Computed values

Pt substitutional at the Se site of freestanding single-layer 2H-WSe2 by r²SCAN+rVV10 (remark: not checked against measurements) -> formation energy when neutral (from fcc Pt and solid Se) 2.92 eV
F substitutional at the S site of freestanding single-layer 2H-WS2 by r²SCAN+rVV10 (remark: not checked against measurements) -> E_f (q = 0) relative to F2 gas and α-S -0.24 eV
CH on S's site in free-standing monolayer 2H-MoS2 by DFT-HSE06 (remark: not checked against measurements) -> formation energy when neutral (from graphite, H2 gas and α-S) 2.91 eV
F adsorbed on free-standing single-layer 2H-MoTe2 by r²SCAN+rVV10 (remark: not checked against measurements) -> zero-charge defect formation energy, F2 gas reservoir -1.38 eV
W_B in free-standing monolayer h-BN by rev-vdW-DF2 (remark: depends on the cell's size; a lower bound, as the guest's own compounds aren't counted; not checked against measurements) -> formation energy in charge state 0, B-rich conditions, with W in equilibrium with bcc W 7.97 eV, formation energy in charge state 0, N-rich conditions, with W in equilibrium with bcc W 5.42 eV
Os substitutional at the Mo site of freestanding single-layer 2H-MoSe2 by DFT-HSE06 (remark: a hybrid suits the metal reservoir poorly; not checked against measurements) -> formation energy of the neutral defect relative to bulk hcp Os and bulk bcc Mo 2.77 eV